First-principles data

DFT (PBEsol) predicts that ordered Al0.5Ga0.5Sb (P-4m2, tetragonal) has a bulk modulus K of 53 GPa. DFT (PBE) gives Cu2In2SSe3 (C2, monoclinic) a bulk modulus K of 56 GPa.